Calculations on Cl3 P2 Sb1 Sr6 [C2/m] with r2SCAN+rVV10 yield a mean Bader basin volume (Sr) of 20.9 Å³, a mean Bader basin volume (Sb) of 53.2 Å³, a mean Bader basin volume (P) of 42.9 Å³ and a mean Bader basin volume (Cl) of 36.6 Å³.
With hybrid DFT (HSE06), we obtain for Nd2BiN [P4/nmm] (remark: 4f levels left out) a theoretical band gap of 0.00 eV.